crystal; space group; case; theory; wavenumber of the lowest-lying optical phonon at the Brillouin zone centre (negative if imaginary) [1/cm]
C22H14N2; P21/c, #14; external pressure of 1 GPa; HSE06+D3(BJ); 44.52
Ge4La5; C2/m, #12; -; PET-OMAD-S (machine-learned potential); 43.87